Simulation summary

Calculations on Ba$_{2}$YNi$_{3}$O$_{7}$ in Pmmm with PBE+U yield a largest on-site spin moment of 1.690 μB.

Calculations on V$_{4}$Pb$_{4}$O$_{13}$ in P1 with r2SCAN yield a largest on-site spin moment of 0.940 μB.

Calculations on RuPdGe in P4/nmm with PBE (remark: doubtful) yield a largest on-site spin moment of 0.143 μB.

With PBE, we obtain for TiReS$_{2}$Se$_{2}$ in P3m1 a largest on-site spin moment of 0.442 μB.

Calculations on Mn$_{2}$Zn$_{2}$Nb$_{2}$O$_{9}$ in P$\bar{3}$c1 with PBE+U yield a largest on-site spin moment of 4.580 μB.

With PBE+U, we obtain for Ag$_{2}$Cr$_{9}$O$_{19}$ in C2/m a largest on-site spin moment of 2.750 μB.

Calculations on TlCoRhF6 in P42nm with r2SCAN yield a largest on-site spin moment of 2.760 μB.

Calculations on Co$_{4}$Fe$_{2}$AlGe in P4/nmm with PBE yield a largest on-site spin moment of 2.857 μB.

With HSE06, we obtain for a 2D form of VOBrI (keeping the NbOBrI lattice) a largest on-site spin moment of 1.138 μB.

Calculations on Ba$_{2}$MgFe$_{4}$Si$_{4}$ in Cmcm with PBE yield a largest on-site spin moment of 1.530 μB.

Calculations on LiCrCO$_{4}$ in Pnma with r2SCAN yield a largest on-site spin moment of 2.930 μB.

With PBE, we obtain for Co$_{2}$Pd$_{3}$Sb$_{2}$ in Ibam a largest on-site spin moment of 0.000 μB.

With AM05, we obtain for FePO$_{3}$ in R3m a largest on-site spin moment of 3.693 μB.

Calculations on CeAgCuGe$_{2}$ in I$\bar{4}$m2 (under biaxial strain of +1% in the (001) plane) with PBE yield a largest on-site spin moment of 0.662 μB, a strain energy of 1.552 meV/atom and a mean in-plane stress (negative in compression) of 1.232 GPa.

With vdW-DF2, we obtain for a 2D form of NiClI (in-plane strain: -1%, biaxial) a largest on-site spin moment of 1.382 μB, a strain energy of 1.385 meV/atom and an avg. in-plane σ$_{2D}$ (tension > 0) of -0.539 N/m.

Calculations on LuCo$_{2}$F$_{8}$ in I$\bar{4}$2m with r2SCAN yield a largest on-site spin moment of 3.030 μB.

Calculations on Sr3Cr2MnO9 in P63/mmc with PBE+U yield a largest on-site spin moment of 2.950 μB.

Calculations on Mn$_{2}$CoF$_{9}$ in P$\bar{3}$m1 with r2SCAN yield a largest on-site spin moment of 3.800 μB.

Calculations on Ta$_{3}$IrNi$_{2}$ in Pmma with PBE yield a largest on-site spin moment of 0.000 μB.

Calculations on Li$_{8}$VO$_{6}$ in R$\bar{3}$ with PBE yield a largest on-site spin moment of 0.968 μB.

With PBEsol, we obtain for CeRu2Si2 (cerium ruthenium silicide) in I4/mmm (uniaxial strain ε = -1% along [100]) a largest on-site spin moment of 0.199 μB, a strain energy of 0.837 meV/atom and a tension-positive uniaxial stress of -1.502 GPa.

With PBE+U, we obtain for CoO in R3m ((0001) biaxial strain, ε$_{∥}$ = -3%, ε$_{⊥}$ = 0) a largest on-site spin moment of 2.513 μB. As measured, unstrained CoO (NaCl type, Fm-3m) has an ordered moment of 3.8 μB (for Co, extrapolated to 0 K).

Calculations on Sr3CoNiO6 in R-3c with PBE+U yield a largest on-site spin moment of 1.770 μB.

Calculations on Pt3Ni4 in C2/m (spins alternating (010) planes) with PBE yield a largest on-site spin moment of 0.219 μB and a relative energy E$_{rel}$ (FM-initialized state taken as zero) of 53.49 meV per Ni atom.